## Sc2FeAl4Si2 (I4/mmm, #139), neutral scandium-site vacancy, 36 atoms per supercell, pure elements as reference
HSE06 hybrid DFT results
remark: doubtful: it includes the strain energy of another functional's geometry
formation energy: 3.57 eV

## Hf5Fe4Pd (P4/mmm), (110) surface, 8.7 Å film
SG4 results
remark: doubtful: it includes the strain energy of another functional's geometry
surface energy: 2.31 J/m2

## PbGe2Se3 (Cmcm, #63)
r2SCAN meta-GGA results
formation energy: -0.16 eV/atom

## (101)-oriented Sc2Cu2Bi surface (P4/mbm, #127), d_slab = 5.0 Å
DFT-LDA results
density of states within about 0.2 eV of the Fermi level: 0.987 states/eV per atom